DFT results

## orthorhombic magnesium scandium rhenium nitride MgScReN4 (Cmcm, No. 63)
HSE06 results
calculated E_gap: 2.28 eV

## Ga2MoO6 (P42/mnm)
r²SCAN+rVV10 results
bulk modulus B: 226 GPa

## cubic strontium mercury oxide Sr7HgO8 (Fm-3m, No. 225)
r2SCAN results
magnetic moment per atom: 0.00 μB/atom

## monoclinic Cu7TiTa7TcN16 (C2/m, No. 12)
r2SCAN results
calculated E_gap: 0.57 eV

## Ti3N4 (Pm-3m)
r²SCAN+rVV10 results
atomic volume: 10.1 Å³ per atom

## rhombohedral indium gallium selenide InGa6Se10 (R32, No. 155)
r²SCAN+rVV10 results
ΔH_f: -0.68 eV per atom

## NiPd2Au2 (I4/mmm)
r²SCAN+rVV10 results
highest magnetic moment on any atom: 1.10 Bohr magnetons
magnetisation μ_0M: 0.00 T
absolute DOS spin polarization at E_F: 0.00 %
lowest energy among non-FM spin configurations, referenced to FM: -8 meV per magnetic atom

## MoGaAl (P3212)
r²SCAN+rVV10 results
ΔH_f: -0.15 eV per atom

## tetragonal calcium iron antimonide CaFeSb2 (P4/nmm, No. 129)
r2SCAN results
magnetic moment per atom: 0.00 μB/atom

## Zn2Be4SeS5 (Cm)
a search for surface states (r²SCAN+rVV10) results
remark: may differ on a face or cut of like energy
calculated band gap narrowing due to unoccupied surface states: 0.03 eV
calculated total extent of surface states into the band gap: 0.03 eV

## hexagonal Ag3HgAl2 intermetallic (P-6m2, No. 187)
r2SCAN results
shear modulus μ: 35 GPa
tensile modulus: 93 GPa

## tetragonal gallium protactinium oxide GaPaO4 (I4_1/a, No. 88)
HSE06 results
atomic volume: 11.8 Å³ per atom

## orthorhombic calcium palladium oxide Ca2Pd3O5 (Cccm, No. 66)
HSE06 results
calculated smallest direct band-gap energy E_g,dir: 1.07 eV

## YRhO3 (Cmcm)
r²SCAN+rVV10 results
density: 7.19 g/cm^3
cohesive energy of the solid: 6.20 eV per atom

## orthorhombic potassium sodium indium antimonide K2NaInSb2 (Ibam, No. 72)
r²SCAN+rVV10 results
ΔH_f: -0.61 eV per atom

## (01-18) rhombohedral iron cobalt germanide Fe6CoGe surface (R-3m, No. 166)
r2SCAN results
surface energy per unit area: 2.17 J m⁻²